Simulation summary

| crystal | space group | system | functional | remark | result | lab value |
|---|---|---|---|---|---|---|
| KPd2P2 | I4/mmm | - | PBEsol | - | near-Fermi-level density of states (DOS, window half-width ≈ 0.2 eV) 0.465 states/eV per atom; G_VRH 22.51 GPa; E_VRH 55.24 GPa; C11 107.0 GPa; C12 12.80 GPa; C13 15.79 GPa | - |
| ordered Mo0.75W0.25N | P-6m2, no. 187 | uniaxially strained by -1.6% along [11-20] | r2SCAN | - | near-Fermi-level density of states (DOS, window half-width ≈ 0.2 eV) 0.493 states/eV per atom; total energy per atom referenced to zero strain 4.459 meV/atom; σ (uniaxial, tension positive) -9.126 GPa | - |
| Co4NiAu | P4/mmm | - | LDA | - | near-Fermi-level density of states (DOS, window half-width ≈ 0.2 eV) 1.022 states/eV per atom; DOS spin polarization near EF -65.13 %; maximum atom-resolved spin moment 1.622 μ_B | - |
| Ti2MoAl3 | Cmmm, no. 65 | - | LDA | - | near-Fermi-level density of states (DOS, window half-width ≈ 0.2 eV) 0.659 states/eV per atom | - |
| Ca2Pt3Cu | R-3m, no. 166 | - | r²SCAN+SOC | - | near-Fermi-level density of states (DOS, window half-width ≈ 0.2 eV) 0.544 states/eV per atom | - |
| ordered TiS0.5Se1.5 | Pm, no. 6 | uniaxially strained by +3% along [100] | HSE06+D3(BJ) | - | near-Fermi-level density of states (DOS, window half-width ≈ 0.2 eV) 0.115 states/eV per atom; total energy per atom referenced to zero strain 2.986 meV/atom; σ (uniaxial, tension positive) 1.482 GPa | - |
| Sc2SnAs | R-3m, no. 166 | - | r²SCAN+D3(BJ)-ATM | - | near-Fermi-level density of states (DOS, window half-width ≈ 0.2 eV) 0.340 states/eV per atom; mean carrier speed at the Fermi energy 5.412 10⁵ m/s | - |
| Ag4LaY | F-43m | - | HSE06 | - | near-Fermi-level density of states (DOS, window half-width ≈ 0.2 eV) 0.780 states/eV per atom | - |
| manganese(II) telluride | P4_2/mnm, no. 136 | - | PBEsol | not the ground state | near-Fermi-level density of states (DOS, window half-width ≈ 0.2 eV) 0.509 states/eV per atom; DOS spin polarization near EF -54.94 %; maximum atom-resolved spin moment 4.411 μ_B | MnTe (NiAs type, P63/mmc): ordered moment 5 μB (for Mn) |
| Ta2IrPtCu2Al2 | P-4m2, no. 115 | - | TM | - | near-Fermi-level density of states (DOS, window half-width ≈ 0.2 eV) 0.399 states/eV per atom | - |
| MgLu3O | Pm-3m, no. 221 | +2% biaxial strain parallel to (111) | HSE06 | - | near-Fermi-level density of states (DOS, window half-width ≈ 0.2 eV) 0.474 states/eV per atom; total energy per atom referenced to zero strain 8.157 meV/atom; mean in-plane stress (negative in compression) 3.039 GPa | - |
| Ge2Si2C | R3m | -1.2% biaxial strain in the (0001) plane | HSE06 | - | near-Fermi-level density of states (DOS, window half-width ≈ 0.2 eV) 0.095 states/eV per atom; total energy per atom referenced to zero strain 3.114 meV/atom; mean in-plane stress (negative in compression) -2.553 GPa | - |